At the r²SCAN level, monoclinic CoGa₇Al₂₄N₃₂ (Cm, #8) (remark: the magnetic order is undecided) shows a magnetic moment of 0.06 μB/atom.

According to r²SCAN, tetragonal FeNi₁₂Ge₃ (P4/mmm, #123) (remark: the magnetic order is undecided) has a largest atomic moment of 3.24 μB, a magnetisation of 0.43 T, a size of the spin polarisation at Fermi level of 54 % and a lead of parallel spins over the best other order of 1 meV per magnetic atom.